With PET-OMAD-S (machine-learned potential), we obtain for NaCd4As3 (R-3m) a formation energy of -0.2 eV/atom.